Calculations on KNa3Cu4Mo4N8 (space group I-4m2) with GGA-PBE (remark: doubtful: the cell and its end members may not have kept one structure) yield a mixing energy relative to KCuMoN₂ and NaCuMoN₂ in the P4̄m2 structure of 8.126 meV atom⁻¹. Calculations on KNaCu₂Mo₂N₄ (space group P4̄2m, #111) with PET-OMAD-S (machine-learned potential) yield a mixing energy relative to KCuMoN₂ and NaCuMoN₂ in the P4̄m2 structure of 11.97 meV atom⁻¹.